crystal, symmetry, system, method, result
SrMn2BiO6, I4mm, -1.2% uniaxial strain along [100], GGA-PBEsol, volume per atom 11.3 Å³/atom
Al2NP, R-3m, -, MACE-MPA-0 (machine-learned potential), incompressibility 115 GPa
Sn2MgO5, "Cmcm, #63", +2% uniaxial strain parallel to [010], GGA-PBEsol, volume per atom 13.2 Å³/atom
Pd3PtSi4, "R3, #146", -, r²SCAN, E_f -0.32 eV per atom